{"formula": "Pb2WO5", "sg": "#12", "case": "neutral O-site vacancy (V_O), μ_O at the O-rich limit", "xc": "r²SCAN+rVV10", "formation enthalpy [eV]": 4.09}